Computed values

Within DD-PBE0 on HSE06 geometries, a Mg–Mg defect pair (Mg_Al–Mg_Al) in α-Al₂O₃ (charge state -1, total spin 1/2, approximate point group C1) is found to have a total aluminum spin population of -0.01 electrons, a total magnesium spin population of 0.00 electrons and a total oxygen spin population of 1.01 electrons. A vacancy–Zn defect pair (V_Al–Zn_Al) in AlN (q = -1, S = 3/2, approximate Cs symmetry) was studied in PBEsol on HSE06 geometries, where its total aluminum spin population equals 0.07 electrons, its total nitrogen spin population equals 2.90 electrons and its total zinc spin population equals 0.03 electrons.